- rhombohedral B6 Ba2 Co1 O12 [No. 148], neutral missing barium atom, Ba-rich: r²SCAN+U change in net magnetic moment 2 Bohr magnetons
- cubic Ca1 Fe3 O12 Ti4 [No. 204], neutral missing iron atom, Fe-rich: r²SCAN+U change in net magnetic moment -2 Bohr magnetons